First-principles data

Crystal & Case & Theory & Remark & Energy barrier of the proposed pathway from the adsorbed reactant [eV] \\
\hline
the reaction P2* → 2 P* on Mo(110) & - & rev-vdW-DF2 & this method missed its lab check; no saddle was found on the path & 0.00 \\
Mo(NH)(PF₃)* dissociation to Mo(NH)* + PF₃* on β-Mo₂N(001) (Mo/N termination) & - & RPBE//rev-vdW-DF2 & an earlier saddle may be higher; no saddle was found on the path; further bonds break past the saddle & 0.57 \\
*CHOH → *COH + *H over Rh(211) & - & rev-vdW-DF2 & this method missed its lab check; no saddle, as the path falls straight to the products & 0.43 \\
RuO₄* dissociation to RuO₃* + O* on H/Ru(0001) with 7.9 H atoms/nm² & 1.02 nm² of surface per periodic cell & rev-vdW-DF2 & this method missed its lab check on clean surfaces' barriers; an adsorbed state may be short-lived; it may split as it lands; no saddle, as the path falls straight to the products; the top lies below the separated reactants or products & -0.09 \\